DFT results

Compound  Symmetry  Case  Method  net magnetic moment μ [Bohr magnetons per atom]
HfVTi2O8  Cmmm  +1.6% [100] uniaxial strain, lateral dimensions fixed  PBEsol  0.1